First-principles data

Formula & Space group & Method & Hill-averaged shear modulus G$_{H}$ [GPa] & Hill-averaged Young's modulus [GPa] \\
\hline
MgCuO2 & Pmn21 & MACE-MPA-0 (machine-learned potential) & 28.31 & 78.75 \\